Computed values

We ran PET-MAD-S 1.6 (machine-learned potential) on IrMoO5 (Amm2) and found that its lowest Γ-point phonon frequency excluding acoustic modes (imaginary reported as negative) is 69.92 1/cm.
When a neutral C interstitial in Zr2CN (P4/nmm) (32-atom cell) is calculated with GGA-PBEsol, the maximum displacement of a host atom from its unrelaxed position is 0.341 Å.